hexagonal AlNb2N (P6_3/mmc) | PBEsol | volume per atom 14 Å^3/atom
monoclinic Ga2AlLa3Mg3Si3 (C2) | HSE06 | volume per atom 24 Å^3/atom
Hf2TiCoV4Ge4 (Amm2) | PBEsol | volume per atom 15 Å^3/atom
Mg4STe3 (Cm), -2% biaxial strain in the (001) plane | PET-OMAD-S (machine-learned potential) | volume per atom 30 Å^3/atom